Within optB86b-vdW, a (11-20)-oriented surface of AlBN2 (space group P3m1) (8.6 Å film) is found to have an electron affinity (EA) of 2.73 eV.